Calculated properties

At the HSE06 hybrid DFT level, a (100)-oriented surface of K$_2$MgSnTe$_4$ [I$\bar{4}$2m] (4.3 Å film) shows a calculated lowest direct bandgap of 2.514 eV. According to HSE06 hybrid DFT, a (11$\bar{2}$0)-oriented surface of HfO$_6$Pt$_2$ [P$\bar{3}$1m] (10.4 Å film) has a calculated lowest direct bandgap of 1.621 eV.